DFT results

tetragonal (P42/nmc) Hf0.5Zr0.5O2 with uncompensated O vacancies on 3.12% of the O sites, stress-free, one quasi-random Hf16Zr16O62 cell; hybrid DFT (HSE06) (remark: not checked against measurements); computed bandgap energy (counting any defect levels) 1.96 eV
amorphous InGaZnO4 quenched at 3 K/ps, O atom (bonded to 2 In and 2 Zn; 3.82 Å from the defect) at interstitial H (charge -1; as H on metal; nearest metals Zn at 1.5 Å, Ga at 2.5 Å, Ga at 2.7 Å, In at 2.9 Å and Ga at 3.0 Å); DFT (r2SCAN) (remark: not checked against measurements; a learned potential made the glass; usually not the lowest form at this charge; includes a lasting rearrangement of the glass; without the cell's charged background, about 0.2 eV higher per unit of positive charge; with the core hole its sign may differ); initial-state O 1s core-level binding energy shift relative to the O average in the defect-free film 0.02 eV; O 1s binding energy shift in the initial-state approximation, relative to the same atom without the defect 0.21 eV
Al vacancy on Al/Lu-terminated C15 Al2Lu(110), ideal cut, lowest-energy termination; RPBE + transition-state theory with r2SCAN vibrations (remark: the same calculation in r2SCAN missed its lab check on pure metals' adatoms; its lowest form is Al vacancy plus Al on Lu's site plus Lu on Al's site; a lower path may exist; this ideal face wouldn't be stable in equilibrium); log10 of the defect diffusion coefficient in cm²/s at 300 °C perpendicular to [-110] -19.4; log10(δD_s / cm³ s⁻¹) at 100 °C across [-110], stoichiometric crystal -44.9; log10(δD_s / cm³ s⁻¹) at 300 °C across [-110], stoichiometric crystal -31.9; log10(δD_s / cm³ s⁻¹) at 400 °C across [-110], stoichiometric crystal -28.3
RuAl (Pm-3m), self-supporting film (orientation (111), thickness 1.81 nm), 21 atomic layers, both faces Al-terminated, 300 K, current along [10-1]; PBEsol on rescaled r2SCAN geometries (remark: not checked against measurements); Sharvin conductance per width G_Sh/W at a Fermi-level offset of -0.2 eV 20.8 G₀/nm; Sharvin conductance per width G_Sh/W at a Fermi-level offset of -0.1 eV 21.0 G₀/nm; Sharvin conductance per width G_Sh/W at a Fermi-level offset of +0.1 eV 18.2 G₀/nm; Sharvin conductance per width G_Sh/W at a Fermi-level offset of +0.2 eV 16.3 G₀/nm
Si3Ge (space group P-4m2) in which As replaces 2.08% of the Ge atoms (2.5×10²⁰ cm⁻³), ordered alloy, periodic array of neutral dopants, at the undoped r2SCAN lattice, no spin-orbit coupling; TASK on r2SCAN geometries (remark: not checked against measurements; the sampled k-points may miss some valleys); E_F relative to the CB edge 0.296 eV
bare TiN(100), C atom (in C6H18N3Sn; bonded to 3 H and N; one of 6 alike) of reacted Sn(NMe2)4 (split into C6H18N3Sn (on Ti) and C2H6N (on Ti)), coverage 0.86 per nm²; r2SCAN on r2SCAN+rVV10 geometries (remark: other products may be lower); Bader charge on C in the ground state 0.29 e; range (max − min) of C 1s shifts over like atoms in the initial-state approximation 0.41 eV
beta-Si3N4 (P63/m), Nb on Si's site, in its lowest form at each charge; DFT (r2SCAN) (remark: not checked against measurements); defect relaxation volume in charge state -1 at E_F = E_VBM 12.1 Å^3; relaxation volume in charge state -1 with the Fermi level at the conduction band minimum 9.8 Å^3
amorphous SiO2 (4.1 OH/nm²), etch step (*O)2SiF2 + HF(g) → (*O)SiF3 + *OH (HF breaking the Si-O back bond; once the site has reacted with 1 HF), at a site where one Si atom starts bonded to F at 1.57, F at 1.58, O at 1.59, O at 1.61 Å, 1.45 nm² cell; rev-vdW-DF2//r2SCAN+rVV10 (remark: r2SCAN+rVV10 missed its lab check on barriers; one patch of a glass that a learned potential made; one site of one small amorphous model; the surface is metastable, as it has a lower form); intrinsic barrier from the adsorbed state 1.32 eV; ΔE_TS (relative to the separated reactants) 0.71 eV; reverse barrier 1.34 eV
gas-phase oxidative addition Ru(C2H5)Cp(CO) + NH3 → RuH(C2H5)(NH2)Cp(CO); transition-state theory with Eckart tunneling on ωB97M-V//ωB97X-D3(BJ) (remark: this method missed its lab check on rates; may be far slower at low pressure); log10 rate constant (cm3 molecule-1 s-1, 100 °C, high-P limit) -28.4; log10 rate constant (cm3 molecule-1 s-1, 200 °C, high-P limit) -25.3; log10 rate constant (cm3 molecule-1 s-1, 300 °C, high-P limit) -23.2; log10 rate constant (cm3 molecule-1 s-1, 400 °C, high-P limit) -21.6
diamond-cubic Ge (Fd-3m), Fe on Ge's site, net spin 2 μB at charge 0 and 3 μB at charge -1, in a metastable form at charge -1; hybrid DFT (HSE06) (remark: the spin is unsure; may be a broken-symmetry spin state; depends on the cell's size; such values missed their lab check); structural relaxation energy of the q = 0 state from the atomic positions of the q = -1 state 0.03 eV; dimensionless Huang–Rhys coupling constant S for the defect relaxing in charge state 0 from its charge -1 geometry 3.8; effective phonon energy ħΩ in charge state 0, along the 0/-1 configuration coordinate 7 meV; structural relaxation energy of the q = -1 state from the atomic positions of the q = 0 state 0.04 eV; dimensionless Huang–Rhys coupling constant S for the defect relaxing in charge state -1 from its charge 0 geometry 4.2; effective phonon energy ħΩ in charge state -1, along the 0/-1 configuration coordinate 10 meV
the asymmetric 27.8° grain boundary (2 -8 7)/(-10 4 1) (Σ13) in fluorite PtAl2; r2SCAN + Landauer transport (remark: this method missed its lab check on pure metals' clean boundaries; may depend on the cell's size); resistance–area product (RA) 0.973 fΩ m²; mean electron reflectivity seen from the (2 -8 7) grain 46.5 %; mean electron reflectivity seen from the (-10 4 1) grain 47.3 %; G/A (Landauer) 0.4823 ×10¹⁵ S/m²
CH3 adsorbed on Rh(211), 1.07 nm² cell; r2SCAN+rVV10//rev-vdW-DF2 (remark: the slab's lower magnetic state isn't used); coverage-averaged adsorption energy at 0.9/nm², per adsorbate, negative when stable -2.40 eV; coverage-averaged adsorption energy at 2.8/nm², per adsorbate, negative when stable -2.40 eV; coverage-averaged adsorption energy at 5.6/nm², per adsorbate, negative when stable -2.17 eV; coverage-averaged adsorption energy at 7.5/nm², per adsorbate, negative when stable -2.08 eV; coverage-averaged adsorption energy at 8.4/nm², per adsorbate, negative when stable -1.99 eV; coverage-averaged adsorption energy at 9.4/nm², per adsorbate, negative when stable -1.90 eV